Ir(111) slab with a p(2×2) array of O adatoms in threefold fcc positions (¼ monolayer), surface Ir atom (bonded to 9 Ir, and to N of the adsorbate; 1.2 Å below the adsorbate-free surface's top heavy atom) beside intact adsorbed benzotriazole, coverage 0.98 per nm²; r²SCAN+rVV10; shortest bond length Ir-Ir: 2.73 Å; longest bond length Ir-Ir: 2.76 Å; bond length Ir-N (to the adsorbate): 2.04 Å